Q: What does DFT-r2SCAN give for 4H-SiC:Te (P63mc, 1.56% of C sites, [Te] = 7.6×10²⁰ cm⁻³) (periodic array of neutral dopants, site beside 4 Si (hexagonal), at the undoped r2SCAN lattice, site symmetry m) (remark: not checked against measurements; another form is close in energy, and other methods may prefer it)?
A: The strain along the c axis if the cell were allowed to relax is 0.537 %, the relative linear expansion perpendicular to c expected on cell optimization is 0.557 %, the dopant-induced linear strain normalized to dopant density is 7.29 Å3 and the theoretical change in Eg due only to the lattice strain from the dopants is 0.002 eV.

Q: What does DFT-PBEsol give for substitutional Au (Al site) at the 1/2⟨110⟩ dislocation of 60° character in Al (Fm-3m, No. 225) (b = 1/2⟨110⟩, line direction ⟨110⟩, slip plane (111), defect spacing of 8.5 Å along the line)?
A: The distance between Au and its closest neighboring atom at the core is 2.66 angstrom, the Löwdin atomic charge of Au at the dislocation core is 0.76 e, the core-centre distance of the minimum-energy site is 4.5 angstrom and the percentage excess in Voronoi volume at its preferred site in the pristine core is -0.4 %.